Calculated properties

HfZrPdH2 [I4mm]
functional: DFT-r2SCAN
net spin moment: 0.00 μB/atom

K2IrH6 [Fm-3m]
functional: DFT-r2SCAN
mass per unit volume: 3.36 g/cm^3
crystal binding energy relative to isolated atoms: 2.76 eV per atom

SbSiTe3 [R-3]
functional: r2SCAN+rVV10
mass per unit volume: 5.46 g/cm^3
energy above the lowest-energy combination of other phases: -37 meV/atom
crystal binding energy relative to isolated atoms: 3.16 eV per atom

CsRbSe [P4/nmm]
functional: r2SCAN+rVV10
atomic volume: 41.4 Å³ per atom

AcAlSi [P-6m2]
functional: DFT-PBE
formation energy: -0.58 eV per atom

K3Cu4Se4 [P-6m2]
functional: r2SCAN+rVV10, from the optical spectrum
Drude plasma frequency: 2.61 eV

LaRuGeSi [Cmcm]
functional: PET-OMat, quasi-harmonic to first order (on a structure that the potential relaxed and DFT didn't)
αL (directional avg., 300 K, ML potential): 10.6 ppm/K
MLIP-predicted mean CLTE, 300 K to 1000 K: 11.1 ppm/K
mean Grüneisen constant at 300 K using a machine-learned force field: 1.56
linear thermal expansion coefficient along the a axis at 300 K from a machine-learning potential: 7.0 ppm/K
MLIP-predicted axial thermal expansion coefficient αb at 300 K: 12.5 ppm/K
αc (300 K, MLIP): 12.3 ppm/K

AcOsN2 [P4/mmm]
functional: DFT-r2SCAN
formation energy: -0.81 eV per atom